* 4H-silicon carbide, tungsten on the silicon site, 4H, Si(k) site, neutral charge state, 2 unpaired electrons, defect concentration 1×10²⁰ cm⁻³: HSE06 (partly with r2SCAN force constants) + T-matrix and Boltzmann transport (remark: the same calculation in r2SCAN missed its lab check; leaves out scattering by the defect's spin or reorientation; from a small supercell, whose images affect the defect strongly) mean rate of pure mass-difference scattering of phonons by defects at 2 THz 3.5 ns⁻¹, mean rate of pure mass-difference scattering of phonons by defects at 3 THz 41 ns⁻¹, mean rate of pure mass-difference scattering of phonons by defects at 4 THz 590 ns⁻¹, mean rate of pure mass-difference scattering of phonons by defects at 6 THz 140 ns⁻¹, mean rate of pure mass-difference scattering of phonons by defects at 8 THz 62 ns⁻¹, mean rate of pure mass-difference scattering of phonons by defects at 12 THz 68 ns⁻¹
* monoclinic gallium oxide, fluorine on the oxygen site, O position with three nearest neighbors, two of them octahedral Ga, defect charge +1, 1E20 defects/cc, scattering by mobile carriers not included: r2SCAN + T-matrix and Boltzmann transport (remark: this method missed its lab check on dopants that give free carriers) mean rate of pure mass-difference scattering of phonons by defects at 1.5 THz 0.00069 ns⁻¹, mean rate of pure mass-difference scattering of phonons by defects at 2 THz 0.0024 ns⁻¹, mean rate of pure mass-difference scattering of phonons by defects at 3 THz 0.0089 ns⁻¹, mean rate of pure mass-difference scattering of phonons by defects at 4 THz 0.065 ns⁻¹, mean rate of pure mass-difference scattering of phonons by defects at 6 THz 0.40 ns⁻¹